First-principles data

compound; space group; method; result
Sr₂Pt₃AgGe₄; C222, orthorhombic; DFT (r2SCAN); "cell parameter a 6.280 angstrom; unit-cell edge length b 6.306 angstrom; unit-cell parameter c 10.13 angstrom"
WMo₂Ge₄Si₂; Fmm2, orthorhombic; DFT (r2SCAN); "cell parameter a 4.648 angstrom; unit-cell edge length b 8.061 angstrom; unit-cell parameter c 13.93 angstrom; mass per unit volume 9.196 g/cm^3; mean nearest-neighbour (NN) spacing 2.624 angstrom; closest atom–atom distance 2.575 angstrom"